Computed values

transition-state theory on PBE0-D3(BJ) on r2SCAN+rVV10 geometries predicts that one triplet O2 molecule in GeO₂ glass (remark: not checked against measurements; a learned potential made the glass; the search can miss sites where the gas takes an electron or reacts; uncertain by an order of magnitude or more; a real film may be far more permeable; in some cells the barrier is only a lower bound for its path) has a log10 permeability in mol/(m s Pa) at 25 °C (dilute-gas limit, median of 5 cells) of -26.6, a log10 permeability in mol/(m s Pa) at 200 °C (dilute-gas limit, median of 5 cells) of -22.4 and a log10 permeability in mol/(m s Pa) at 400 °C (dilute-gas limit, median of 5 cells) of -20.2.

transition-state theory on r2SCAN+rVV10 predicts that one CH4 molecule in amorphous TiSi2O6 (at one cell's bottleneck, in a ring of 2 Ti, 5 Si and 7 O atoms, centred 1.8 Å from the nearest atom of the undisturbed glass, closest contact H to O 1.99 Å) (remark: not checked against measurements; a learned potential made the glass; bonds of the glass change; a lower path may be missing; uncertain by an order of magnitude or more; a real film may be far more permeable) has a decadic logarithm of the gas permeability coefficient in mol·m⁻¹·s⁻¹·Pa⁻¹ for that cell at infinite dilution and 25 °C of -40.9, a decadic logarithm of the gas permeability coefficient in mol·m⁻¹·s⁻¹·Pa⁻¹ for that cell at infinite dilution and 200 °C of -31.4, a decadic logarithm of the gas permeability coefficient in mol·m⁻¹·s⁻¹·Pa⁻¹ for that cell at infinite dilution and 400 °C of -26.5 and a decadic logarithm of the gas permeability coefficient in mol·m⁻¹·s⁻¹·Pa⁻¹ for that cell at infinite dilution and 900 °C of -21.4.

transition-state theory on PBE0-D3(BJ) on r2SCAN+rVV10 geometries predicts that one triplet O2 molecule in As₂Se₃ glass (remark: not checked against measurements; a learned potential made the glass; the search can miss sites where the gas takes an electron or reacts; uncertain by an order of magnitude or more; a real film may be far more permeable; in some cells a lower path may be missing, or the top is approximate, as no saddle converged, or what the saddle joins is unconfirmed, or the barrier is only a lower bound for its path, or one of the path's saddles is unconfirmed, so the barrier may be too low) has a log10 permeability in mol/(m s Pa) at 25 °C (dilute-gas limit, median of 5 cells) of -28.8, a log10 permeability in mol/(m s Pa) at 200 °C (dilute-gas limit, median of 5 cells) of -23.6 and a log10 permeability in mol/(m s Pa) at 400 °C (dilute-gas limit, median of 5 cells) of -20.9.

transition-state theory on r2SCAN+rVV10 predicts that one Kr atom in hydrogenated a-Si containing 10 atomic percent hydrogen (represented by H₁₂Si₁₀₈) (at one cell's bottleneck, in a ring of 8 Si atoms, centred 2.17 Å from the nearest atom of the undisturbed glass, closest contact Kr to Si 2.82 Å) (remark: not checked against measurements; a learned potential made the glass; bonds of the glass change; a lower path may be missing; uncertain by an order of magnitude or more; a real film may be far more permeable) has a decadic logarithm of the gas permeability coefficient in mol·m⁻¹·s⁻¹·Pa⁻¹ for that cell at infinite dilution and 25 °C of -107.9, a decadic logarithm of the gas permeability coefficient in mol·m⁻¹·s⁻¹·Pa⁻¹ for that cell at infinite dilution and 200 °C of -73.4 and a decadic logarithm of the gas permeability coefficient in mol·m⁻¹·s⁻¹·Pa⁻¹ for that cell at infinite dilution and 400 °C of -55.9.

transition-state theory on r2SCAN+rVV10 predicts that one He atom in In₂O₃ glass (at one cell's bottleneck, in a ring of 3 In and 3 O atoms, centred 1.84 Å from the nearest atom of the undisturbed glass, closest contact He to O 1.99 Å) (remark: not checked against measurements; a learned potential made the glass; bonds of the glass change; uncertain by an order of magnitude or more; a real film may be far more permeable) has a decadic logarithm of the gas permeability coefficient in mol·m⁻¹·s⁻¹·Pa⁻¹ for that cell at infinite dilution and 25 °C of -46.4, a decadic logarithm of the gas permeability coefficient in mol·m⁻¹·s⁻¹·Pa⁻¹ for that cell at infinite dilution and 200 °C of -34.3 and a decadic logarithm of the gas permeability coefficient in mol·m⁻¹·s⁻¹·Pa⁻¹ for that cell at infinite dilution and 400 °C of -28.2.

transition-state theory on PBE0-D3(BJ) on r2SCAN+rVV10 geometries predicts that one He atom in LaAlO₃ glass (remark: not checked against measurements; a learned potential made the glass; uncertain by an order of magnitude or more; a real film may be far more permeable; in some cells the top is approximate, as no saddle converged) has a log10 permeability in mol/(m s Pa) at 25 °C (dilute-gas limit, median of 5 cells) of -33.9, a log10 permeability in mol/(m s Pa) at 200 °C (dilute-gas limit, median of 5 cells) of -26.3 and a log10 permeability in mol/(m s Pa) at 400 °C (dilute-gas limit, median of 5 cells) of -22.5.

transition-state theory on r2SCAN+rVV10 predicts that one HCl molecule in ordinary-density a-SiO₂ constructed with a bond-switching algorithm (at one cell's bottleneck, in a ring of 7 Si and 7 O atoms, centred 2.13 Å from the nearest atom of the undisturbed glass, closest contact H to O 1.65 Å) (remark: not checked against measurements; the glass is a bond-switching model; may hold only below about 10^5 Pa; uncertain by an order of magnitude or more; a real film may be far more permeable) has a decadic logarithm of the gas permeability coefficient in mol·m⁻¹·s⁻¹·Pa⁻¹ for that cell at infinite dilution and 25 °C of -40.2.

transition-state theory on r2SCAN+rVV10 gives one HF molecule in BSG (Si₃₀B₈O₇₂, B:Si = 4:15) (at one cell's bottleneck, in a ring of 6 Si, 1 B and 7 O atoms, centred 2.13 Å from the nearest atom of the undisturbed glass, closest contact H to O 1.59 Å) (remark: not checked against measurements; the glass is a bond-switching model; one of the path's saddles is unconfirmed, so the barrier may be too low; uncertain by an order of magnitude or more; a real film may be far more permeable) a decadic logarithm of the gas permeability coefficient in mol·m⁻¹·s⁻¹·Pa⁻¹ for that cell at infinite dilution and 200 °C of -15.5, a decadic logarithm of the gas permeability coefficient in mol·m⁻¹·s⁻¹·Pa⁻¹ for that cell at infinite dilution and 400 °C of -15.3 and a decadic logarithm of the gas permeability coefficient in mol·m⁻¹·s⁻¹·Pa⁻¹ for that cell at infinite dilution and 900 °C of -15.1.